Calculations on the gas-phase reaction Hf(N(CH3)2)3Cp + SiH(NH2)3 → HfH(N(CH3)2)3 + Si(NH2)3(cyclo[CHCHCHCHCH]) (second reactant: a molecular model of a hydride on nitride; surface modeled: silicon nitride) with transition-state theory with Eckart tunneling on ωB97M-V//ωB97X-D3(BJ) (remark: not checked against measurements; another of the model's groups binds in the highest saddle, which may lie too low) yield a high-pressure-limit log₁₀(reaction efficiency per collision) at 100 °C of -25.9, a high-pressure-limit log₁₀(reaction efficiency per collision) at 200 °C of -22.1, a high-pressure-limit log₁₀(reaction efficiency per collision) at 300 °C of -19.6 and a high-pressure-limit log₁₀(reaction efficiency per collision) at 400 °C of -17.8. With transition-state theory with Eckart tunneling on ωB97M-V//ωB97X-D3(BJ), we obtain for the bimolecular oxidative-addition reaction between Mo(CH₂CHCHCH₂)₂(g) and H₂O(g) producing MoH(CH₂CHCHCH₂)₂(OH)(g) (remark: this method missed its lab check on rates; needs a change of spin, so may be far slower; another path, which needs no crossing of spins, may set the rate; may be far slower at low pressure) a high-pressure-limit log₁₀(reaction efficiency per collision) on the singlet PES at 100 °C of -14.2, a high-pressure-limit log₁₀(reaction efficiency per collision) on the singlet PES at 200 °C of -12.5, a high-pressure-limit log₁₀(reaction efficiency per collision) on the singlet PES at 300 °C of -11.2 and a high-pressure-limit log₁₀(reaction efficiency per collision) on the singlet PES at 400 °C of -10.4.